Relaxed structures from a DFT study of an O vacancy near the interface of Al2SiO5 on GaN(0001)

They can include metastable forms and reference structures, such as a clean host or a free molecule. Learned potentials proposed many of the starting structures, and made any amorphous part.

A periodic cell (Al60Ga150H8N150O151Si30), relaxed in HSE06:
549
Lattice="11.037 11.47 0 -11.92 11.47 0 0.5053 -0.5656 23.5528" pbc="T T T"
N -10.484 10.136 0.049
N -8.335 12.395 0.04
N 3.143 12.395 0.039
N 0.468 1.663 0.068
N 2.694 3.965 0.101
N -3.405 5.551 0.085
N -1.195 7.846 0.077
N -4.244 8.598 0.054
N 7.235 8.602 0.061
N 0.993 10.137 0.055
N -2.101 10.87 0.086
N 9.38 10.87 0.086
N 0.021 13.134 0.068
N 2.25 15.431 0.094
N -3.85 17.022 0.089
N -1.639 19.316 0.076
Ga 3.634 7.537 0.544
Ga -3.464 12.195 0.5
Ga 8.018 12.197 0.498
Ga -6.537 12.963 0.501
Ga 4.941 12.963 0.498
Ga 7.129 15.201 0.546
Ga 3.193 19.002 0.535
Ga -0.795 3.003 0.648
Ga 1.419 5.3 0.64
Ga -1.607 6.005 0.622
Ga -4.788 6.82 0.629
Ga -5.632 9.83 0.564
Ga 5.848 9.833 0.57
Ga -8.661 10.554 0.596
Ga 2.816 10.557 0.602
Ga -1.24 14.474 0.65
Ga -4.351 15.202 0.553
Ga -7.414 15.987 0.591
Ga 4.063 15.982 0.584
Ga 0.975 16.768 0.632
Ga -2.05 17.476 0.623
Ga -5.23 18.293 0.636
Ga 0.586 8.332 0.667
Ga -2.546 9.08 0.729
Ga -11.811 11.379 0.723
Ga -0.336 11.38 0.724
Ga -9.678 13.663 0.698
Ga 1.797 13.662 0.695
Ga 0.145 19.8 0.662
Ga -2.985 20.552 0.732
N -3.881 3.739 2.516
N -7.864 7.561 2.533
N 3.615 7.564 2.541
N -5.633 9.88 2.53
N 5.846 9.882 2.534
N -3.451 12.159 2.483
N 8.028 12.16 2.481
N -6.524 12.915 2.482
N 4.955 12.915 2.48
N -4.324 15.21 2.521
N -0.791 2.98 2.595
N 1.426 5.297 2.59
N -1.654 6.04 2.577
N -4.758 6.808 2.586
N 0.561 8.334 2.599
N -2.534 9.1 2.644
N -8.722 10.618 2.558
N 2.757 10.619 2.563
N -11.825 11.379 2.639
N -0.348 11.379 2.641
N -9.629 13.663 2.621
N 1.848 13.662 2.619
N -1.234 14.45 2.596
N -7.411 15.969 2.561
N 4.067 15.967 2.554
N 0.984 16.765 2.584
N -2.097 17.51 2.578
N -5.2 18.28 2.592
N 0.119 19.803 2.594
N -2.975 20.571 2.646
Ga -2.57 2.468 3.175
Ga 2.749 3.998 3.2
Ga -0.337 4.767 3.217
Ga -3.435 5.524 3.182
Ga -6.536 6.287 3.171
Ga 4.943 6.29 3.178
Ga 1.884 7.064 3.24
Ga -1.206 7.817 3.236
Ga -4.325 8.592 3.205
Ga 7.154 8.594 3.21
Ga -7.4 9.339 3.176
Ga 4.079 9.341 3.182
Ga -10.475 10.115 3.237
Ga 1.003 10.117 3.241
Ga -2.131 10.898 3.228
Ga 9.349 10.899 3.227
Ga -5.207 11.656 3.17
Ga 6.273 11.658 3.171
Ga -8.276 12.395 3.198
Ga 3.202 12.396 3.199
Ga -3.012 13.938 3.177
Ga -6.088 14.698 3.166
Ga 5.391 14.698 3.162
Ga 2.307 15.467 3.195
Ga -0.779 16.237 3.216
Ga -3.877 16.995 3.187
Ga 1.442 18.532 3.233
Ga -1.647 19.287 3.235
Ga 0.527 1.702 3.252
Ga 0.084 13.172 3.252
N -2.555 2.464 5.132
N -3.43 5.525 5.141
N -6.532 6.29 5.131
N 4.945 6.293 5.138
N -7.407 9.352 5.14
N 4.072 9.353 5.147
N -5.201 11.653 5.133
N 6.279 11.653 5.134
N -2.997 13.934 5.134
N -6.087 14.701 5.126
N 5.393 14.701 5.122
N -3.874 16.995 5.144
N 0.538 1.697 5.197
N 2.743 3.991 5.158
N -0.334 4.761 5.163
N 1.87 7.065 5.185
N -1.21 7.83 5.182
N -4.323 8.594 5.158
N 7.155 8.596 5.163
N -10.49 10.122 5.184
N 0.989 10.124 5.188
N -2.115 10.892 5.173
N 9.364 10.893 5.172
N -8.288 12.402 5.156
N 3.191 12.403 5.157
N 0.096 13.167 5.197
N 2.301 15.46 5.153
N -0.777 16.229 5.161
N 1.427 18.533 5.177
N -1.653 19.3 5.181
Ga 0.095 -0.088 5.827
Ga 2.312 2.21 5.81
Ga -0.792 2.979 5.787
Ga -3.881 3.738 5.764
Ga 4.51 4.511 5.773
Ga 1.432 5.273 5.796
Ga -1.661 6.038 5.776
Ga -4.771 6.8 5.764
Ga 6.707 6.801 5.769
Ga -7.836 7.569 5.79
Ga 3.644 7.572 5.801
Ga 0.556 8.345 5.827
Ga -2.555 9.1 5.794
Ga 8.924 9.101 5.794
Ga -5.65 9.867 5.787
Ga 5.828 9.869 5.793
Ga -8.722 10.62 5.816
Ga 2.756 10.622 5.821
Ga -0.347 11.383 5.83
Ga -3.439 12.161 5.794
Ga 8.04 12.161 5.795
Ga -6.528 12.926 5.778
Ga 4.952 12.927 5.778
Ga 1.869 13.681 5.809
Ga -1.234 14.448 5.788
Ga -4.323 15.207 5.767
Ga 4.069 15.98 5.768
Ga 0.99 16.742 5.792
Ga -2.103 17.506 5.776
Ga 0.115 19.813 5.824
N -0.783 2.98 7.737
N -3.877 3.735 7.718
N 4.502 4.514 7.726
N 1.435 5.279 7.744
N -1.648 6.041 7.72
N -4.774 6.798 7.715
N 6.703 6.799 7.72
N -7.836 7.566 7.734
N 3.644 7.571 7.749
N -2.552 9.095 7.748
N 8.927 9.096 7.747
N -5.654 9.869 7.742
N 5.822 9.873 7.749
N -3.427 12.159 7.743
N 8.053 12.16 7.745
N -6.54 12.933 7.726
N 4.942 12.935 7.725
N -1.225 14.448 7.739
N -4.321 15.203 7.721
N 4.061 15.981 7.721
N 0.993 16.746 7.739
N -2.091 17.508 7.718
N 0.087 -0.092 7.791
N 2.305 2.207 7.78
N 0.568 8.364 7.779
N -8.732 10.618 7.78
N 2.747 10.623 7.785
N -0.356 11.379 7.795
N 1.861 13.678 7.777
N 0.125 19.83 7.776
Ga -3.428 5.535 8.304
Ga -5.207 11.666 8.343
Ga 6.272 11.67 8.348
Ga -3.871 17.004 8.306
Ga 0.523 1.7 8.389
Ga -2.542 2.477 8.371
Ga 2.752 4.008 8.39
Ga -0.326 4.763 8.354
Ga -6.537 6.283 8.388
Ga 4.943 6.284 8.4
Ga 1.887 7.064 8.388
Ga -1.204 7.828 8.357
Ga -4.327 8.579 8.358
Ga 7.152 8.582 8.359
Ga -7.412 9.329 8.42
Ga 4.064 9.336 8.435
Ga -2.132 10.869 8.419
Ga 9.349 10.869 8.419
Ga -8.281 12.394 8.407
Ga 3.199 12.402 8.406
Ga 0.082 13.17 8.394
Ga -2.986 13.945 8.372
Ga -6.1 14.719 8.361
Ga 5.382 14.721 8.359
Ga 2.31 15.477 8.389
Ga -0.768 16.231 8.354
Ga 1.447 18.529 8.382
Ga -1.648 19.294 8.355
Ga -10.49 10.141 8.463
Ga 0.99 10.145 8.469
N -3.403 5.547 10.233
N -3.849 17.015 10.233
N -2.526 2.493 10.332
N -0.31 4.759 10.306
N -6.545 6.264 10.342
N 1.892 7.063 10.322
N -1.168 7.817 10.293
N -4.34 8.561 10.302
N 7.139 8.569 10.299
N -5.213 11.695 10.267
N 6.268 11.7 10.275
N -2.971 13.96 10.333
N -6.108 14.736 10.308
N 5.379 14.741 10.305
N -0.751 16.226 10.306
N 1.453 18.525 10.314
N -1.615 19.28 10.289
N 0.504 1.697 10.354
N 2.738 4.01 10.36
N 4.935 6.263 10.36
N -7.414 9.3 10.372
N 4.058 9.314 10.396
N -2.174 10.856 10.399
N 9.311 10.859 10.398
N -8.283 12.388 10.377
N 3.2 12.404 10.371
N 0.065 13.166 10.36
N 2.299 15.479 10.358
N -10.503 10.175 10.473
N 0.979 10.183 10.48
Ga -1.645 6.046 10.841
Ga -2.09 17.509 10.845
Ga 2.287 2.208 10.883
Ga -3.877 3.793 10.854
Ga -4.768 6.768 10.878
Ga 6.717 6.777 10.887
Ga 0.581 8.336 10.942
Ga -5.64 9.88 10.891
Ga 5.843 9.886 10.896
Ga -6.519 12.938 10.935
Ga 4.962 12.946 10.942
Ga 1.848 13.683 10.895
Ga -4.323 15.26 10.851
Ga 0.136 19.796 10.928
Ga -0.775 3.011 10.974
Ga 4.497 4.509 11.041
Ga 1.432 5.31 10.956
Ga -2.57 9.015 10.992
Ga 8.91 9.017 10.99
Ga -0.439 11.41 11.041
Ga 11.046 11.411 11.039
Ga -3.484 12.183 10.955
Ga 8.002 12.186 10.952
Ga -1.22 14.478 10.974
Ga 4.062 15.985 11.034
Ga 0.992 16.774 10.956
Ga -7.845 7.524 11.098
Ga 3.634 7.529 11.107
Ga -8.669 10.593 11.106
Ga 2.808 10.623 11.117
H -2.454 8.635 12.475
H -2.891 20.118 12.473
O -5.487 10.319 12.607
O 5.978 10.304 12.618
O 2.233 2.095 12.745
O -3.875 3.811 12.705
O -1.684 5.694 12.691
O -4.699 6.309 12.662
O -4.347 15.286 12.699
O -2.127 17.132 12.689
O -5.076 17.868 12.672
O 0.514 19.67 12.726
O 0.957 8.247 12.751
O -3.587 12.533 12.824
O 7.906 12.536 12.823
O -6.469 13.29 12.797
O 5.024 13.309 12.802
O 1.804 13.58 12.762
O -0.39 0.386 12.893
O -0.363 3.177 12.88
O 4.155 4.166 12.914
O 1.181 5.489 12.855
O 3.56 7.104 12.888
O -8.196 10.454 12.877
O 3.263 10.66 12.9
O -0.848 11.839 12.891
O -0.81 14.63 12.879
O 3.753 15.675 12.902
O 0.752 16.924 12.862
O 3.139 18.551 12.884
Al -4.808 13.721 13.414
Al 6.687 13.719 13.413
Al 0.615 1.788 13.514
Al -0.337 4.853 13.482
Al -3.274 5.426 13.494
Al 0.167 13.242 13.511
Al -0.777 16.305 13.481
Al -3.725 16.891 13.493
Al -8.058 13.704 13.602
Al 3.451 13.823 13.598
Al 2.164 6.668 13.798
Al 1.753 18.084 13.806
Al -2.439 11.62 13.874
Al 9.068 11.645 13.874
O -3.358 10.041 13.999
O 8.149 10.079 13.988
Si -5.048 10.012 14.086
Si 6.463 10.058 14.093
Al -5.266 6.932 14.238
Si 0.552 8.853 14.191
Si 0.12 20.269 14.165
Al 6.365 7.032 14.28
Si 4.279 4.759 14.445
Si -8.616 10.794 14.377
Si 2.841 10.926 14.412
Si 4.027 16.387 14.42
O -0.993 8.832 14.493
O -10.142 10.182 14.454
O 1.331 10.247 14.464
O -1.414 20.326 14.47
O -3.452 6.984 14.594
O -5.581 8.573 14.571
O 5.963 8.635 14.642
O -8.472 12.363 14.645
O -3.782 18.498 14.602
O 3.025 12.512 14.745
O 5.56 5.595 14.836
Al -2.676 8.571 14.83
Al 8.846 8.623 14.835
O -2.683 4.492 14.868
O -3.179 15.949 14.874
O 0.728 18.984 15.05
O 2.957 5.513 15.098
O 1.184 7.573 15.071
O -4.805 13.84 15.088
O 6.751 13.865 15.086
O -7.827 14.717 15.131
O 3.821 14.817 15.11
O 2.595 16.996 15.097
O 0.786 1.723 15.187
O -5.444 11.116 15.163
O 6.066 11.172 15.157
O 0.318 13.138 15.178
O -0.265 5.283 15.254
O -0.746 16.724 15.254
O -2.24 12.202 15.446
O 9.296 12.206 15.455
O -7.926 10.281 15.836
O 3.555 10.36 15.831
Si -1.681 4.779 16.026
Si -2.172 16.23 16.025
Al 0.119 6.794 16.419
O -2.9 9.166 16.403
O 8.626 9.236 16.4
Al -0.326 18.218 16.414
Al 1.09 0.838 16.572
Al -6.305 11.079 16.647
Al 5.211 11.074 16.646
Al 0.673 12.376 16.62
Al 3.318 13.795 16.605
Si -5.232 13.892 16.585
Si 6.291 13.907 16.572
Al -8.268 13.87 16.745
O -6.599 12.974 16.837
O 4.949 12.957 16.82
O -1.345 3.399 16.854
O -1.767 6.141 16.942
O -10.691 10.594 16.89
O 0.808 10.647 16.92
O -1.849 14.844 16.854
O 1.224 15.002 16.913
Al 2.309 16.445 16.913
O 1.775 3.521 16.971
Al 2.782 5.05 16.967
Al -2.43 12.8 16.996
Al 9.079 12.79 17.009
O -2.23 17.577 16.96
O -5.312 15.342 17.229
O 6.131 15.359 17.201
O -9.21 12.458 17.304
O 2.305 12.498 17.322
O 1.472 6.203 17.411
O -0.288 8.2 17.373
Al -8.813 10.635 17.386
Al 2.68 10.678 17.404
O 1.045 17.644 17.388
O -0.74 19.622 17.366
O -4.132 13.071 17.547
O 7.387 13.108 17.547
Al 0.242 3.25 17.703
O 4.015 3.887 17.74
O 3.895 6.61 17.7
O -4.761 6.758 17.75
O 6.711 6.769 17.744
Al -0.261 14.739 17.71
O 3.531 15.287 17.693
O 3.476 18.068 17.685
Si -3.329 9.676 17.817
Si 8.166 9.69 17.819
O -4.936 10.122 17.77
O 6.557 10.131 17.763
O -0.166 1.39 17.875
O -0.628 12.876 17.887
Si 0.424 9.459 17.973
Si -0.028 20.884 17.959
Al -3.035 6.732 18.223
O -9.438 9.038 18.174
O 2.051 9.074 18.189
O -7.258 10.787 18.208
O 4.245 10.799 18.205
O -2.532 11.162 18.2
O 8.951 11.178 18.219
Al -3.488 18.195 18.226
Al 1.992 18.77 18.427
Si -6.154 6.875 18.534
Si 5.323 6.891 18.531
Al 2.421 7.338 18.45
Al -6.358 15.548 18.599
Al 5.066 15.515 18.576
O -3.02 8.435 18.819
O 8.461 8.436 18.804
O -0.144 4.092 19.171
Al -6.029 10.041 19.215
Al 5.463 10.052 19.218
O -0.217 10.207 19.216
Al -1.172 11.618 19.247
O -0.627 15.587 19.174
O -0.66 21.649 19.198
O -2.619 5.312 19.262
O -6.498 8.284 19.285
O 4.98 8.301 19.273
Al 10.33 11.606 19.252
O -3.105 16.785 19.287
Al -4.389 13.198 19.405
Al 7.105 13.203 19.405
O -2.306 2.549 19.489
O -2.77 14.021 19.487
O 4.917 17.019 19.544
O 5.375 5.58 19.557
O 5.75 14.277 19.631
Si -1.696 4.092 19.669
O -5.732 14.282 19.65
Si -2.174 15.568 19.683
O -4.811 11.542 19.98
O 6.674 11.543 19.975
O 1.634 18.417 20.034
O 2.073 6.963 20.052
O -0.784 0.897 20.898
O -1.241 12.37 20.9
O -6.127 10.011 21.076
O 5.356 10.018 21.078
O 1.422 2.568 21.328
O -1.34 3.826 21.299
O 2.327 4.726 21.323
O -2.081 7.294 21.319
O -10.176 11.093 21.314
O 1.301 11.099 21.323
O 7.217 13.449 21.347
O 0.968 14.038 21.324
O -1.802 15.294 21.308
O 1.875 16.193 21.321
O -2.529 18.768 21.32
O -5.125 7.475 21.355
O 6.348 7.49 21.364
O -8.558 9.028 21.373
O 2.926 9.045 21.379
O -3.446 9.832 21.357
O 8.037 9.835 21.356
O -4.27 13.445 21.358
O -7.316 14.079 21.431
O 4.164 14.1 21.416
Al -2.039 2.15 21.524
Al -5.822 5.86 21.512
Al 5.656 5.873 21.52
O 0.313 6.037 21.493
Si 2.403 6.358 21.503
O 4.042 6.682 21.514
Al -6.873 8.425 21.531
Al 4.605 8.436 21.546
O 0.233 8.65 21.471
Si -4.724 10.786 21.483
Si 6.76 10.79 21.483
Al -2.492 13.616 21.532
Si -5.688 14.402 21.527
Si 5.795 14.405 21.516
O -5.241 15.945 21.512
O 6.254 15.944 21.502
O -0.139 17.506 21.486
Si 1.962 17.825 21.491
O 3.602 18.141 21.507
O -0.212 20.119 21.468
Al 0.471 4.234 21.594
Al 0.017 15.705 21.591
Al -3.55 8.118 21.709
Al 7.926 8.123 21.718
Al 0.834 0.99 21.766
Al 3.05 3.208 21.81
Si -9.96 9.588 21.828
Si 1.519 9.594 21.834
Al 0.381 12.461 21.764
Al 2.601 14.677 21.802
Si -0.598 7.318 21.877
Si -1.044 18.788 21.875
H -2.937 5 22.619
H -1.593 10.224 22.622
H 9.889 10.223 22.622
H -7.881 11.835 22.574
H 3.594 11.827 22.573
H -3.384 16.471 22.624
N -4.744 11.123 23.255
N 6.738 11.125 23.255
N -2.011 1.932 23.425
N 2.314 6.525 23.382
N -2.458 13.401 23.432
N -5.609 14.161 23.43
N 5.87 14.159 23.42
N 1.871 17.993 23.374
N 0.214 4.173 23.529
N -6.008 5.71 23.535
N 5.469 5.717 23.543
N -6.85 8.736 23.498
N 4.628 8.742 23.507
N -0.233 15.643 23.527
